| crystal | symmetry | method | net magnetic moment μ [μB/atom] |
|---|---|---|---|
| RbFeZnAs₂ | I-4m2, #119 | DFT (r2SCAN) | 0.00 |